Formula & Symmetry & Case & Method & Remark & Result \\
\hline
Sc$_{4}$P$_{3}$Se & Pm$\bar{3}$m & - & SevenNet-l3i5 (machine-learned potential) & - & minimum optical phonon frequency ω$_{min}$ at the Γ point (imaginary modes negative) 111.1 cm^-1 \\
Ga$_{4}$In$_{2}$PAs$_{5}$ & Pmm2 & - & HSE & - & minimum optical phonon frequency ω$_{min}$ at the Γ point (imaginary modes negative) 52.11 cm^-1 \\
ZrZn$_{2}$O$_{4}$ & Imma & - & r²SCAN & - & minimum optical phonon frequency ω$_{min}$ at the Γ point (imaginary modes negative) 44.77 cm^-1; average ε$_{∞}$ 4.266; long-wavelength index of refraction (isotropic average) 2.066 \\
CuAl2-type CuIn$_{2}$ & - & strained +1.5% in shear between [001] and [100] & HISS & - & minimum optical phonon frequency ω$_{min}$ at the Γ point (imaginary modes negative) 69.70 cm^-1 \\
YSrO$_{4}$ & Cm & - & HSE & doubtful: a missing or small moment may come from starting with too little spin, or none & minimum optical phonon frequency ω$_{min}$ at the Γ point (imaginary modes negative) -190.7 cm^-1 \\
CuMgP & P4/nmm & - & LDA & - & minimum optical phonon frequency ω$_{min}$ at the Γ point (imaginary modes negative) 123.0 cm^-1 \\
MoNb4N5 & P-6m2 & - & HSE & - & minimum optical phonon frequency ω$_{min}$ at the Γ point (imaginary modes negative) 115.5 cm^-1 \\
N$_{2}$O (nitrous oxide) & Pnma & under 4 GPa pressure & HSE06+D3 & - & minimum optical phonon frequency ω$_{min}$ at the Γ point (imaginary modes negative) 14.33 cm^-1 \\
L10 iron platinum & P4/mmm & - & MEAM (force field) & - & minimum optical phonon frequency ω$_{min}$ at the Γ point (imaginary modes negative) 172.7 cm^-1 \\
AgLiNaAs & F$\bar{4}$3m & - & GGA-PBEsol & - & minimum optical phonon frequency ω$_{min}$ at the Γ point (imaginary modes negative) 94.49 cm^-1 \\
Al$_{3}$Cu$_{3}$NbTa & P4mm & (001) in-plane biaxial strain of -3% & r²SCAN & - & minimum optical phonon frequency ω$_{min}$ at the Γ point (imaginary modes negative) 110.8 cm^-1 \\
LaScS2 & P4/mmm & - & MACE-MPA-0 (machine-learned potential) & - & minimum optical phonon frequency ω$_{min}$ at the Γ point (imaginary modes negative) 90.73 cm^-1 \\